Calculated properties

When the reaction Sn-O + HCl → Sn-Cl + H-O of one molecule with one Sn-O bond in amorphous SnO2 (at one 2.05 Å bond picked for a low transition state, with the attacked Sn bonded to 5 O, and the leaving O to 3 Sn at angles of 106° and 126° to the bond, in the product) is calculated with r2SCAN+rVV10 (remark: a learned potential made the glass; other bonds change too; the molecule falls apart with no barrier; the attacked bond doesn't fully break), the distance from the attacked Sn to the leaving O is 2.33 Å, the distance from the attacked Sn to the molecule's Cl is 2.52 Å, the distance from the molecule's Cl to the transferred H is 1.90 Å and the distance from the leaving O to the transferred H is 0.99 Å.